clean CoO(100) slab, top Co atom (originally bonded to 5 O) carrying 2 Me2amd (the surface has 2 H on its O atoms; Me2amd = N,N'-dimethylacetamidinate), 1.42 nm² cell; r2SCAN+rVV10 (remark: crowded by its periodic images; includes a rearrangement of the surface); Bader charge q of the cobalt atom: 1.17 e; total Bader charge on the ligands: -1.22 e; outward displacement of the Co atom: 1.05 Å; shortest bond length between the Co atom and the surface: 1.95 Å; number of surface bonds retained by the Co atom: 2